Calculated properties

When B2PSb [R3m] is calculated with GGA-PBEsol (remark: without LO-TO splitting), the maximum zone-center phonon frequency (no LO-TO splitting) is 779 cm⁻¹. When Ca2Cl3I [Cm] is calculated with rVV10, the bulk modulus is 17 GPa. When AsIrTi [P-62m] is calculated with PET-OMat-S (machine-learned potential), the bulk modulus is 184 GPa. When Hf3Se4Te2 [C2/m] is calculated with r²SCAN+D3(BJ), the minimum distance from Se to its nearest neighbors is 2.664 Å and the longest Se bond length in the first coordination shell is 2.676 Å. When orthorhombic CsPbBr3 [Pnma] (+0.8% uniaxial strain along [010]) is calculated with GGA-PBEsol (remark: without LO-TO splitting), the maximum zone-center phonon frequency (no LO-TO splitting) is 145 cm⁻¹. When Ni2PdSn4 [R-3m] (at 16 GPa) is calculated with MACE-MPA-0 (machine-learned potential) (remark: without LO-TO splitting), the maximum zone-center phonon frequency (no LO-TO splitting) is 256 cm⁻¹. When B4Ti3Zr [Pmm2] is calculated with r²SCAN, the electronic density of states near the Fermi level (within about 0.2 eV) is 0.625 states/eV per atom. We ran PET-OMat-S (machine-learned potential) on BaCu3Ni2 [P6/mmm] and found that its bulk modulus is 87 GPa.